In₃ScSe₆ in R3 by AMSET (on r²SCAN's bands) → electron mobility in the cell 354.4 cm² V⁻¹ s⁻¹, hole mobility μp in the solar cell 16.5 cm² V⁻¹ s⁻¹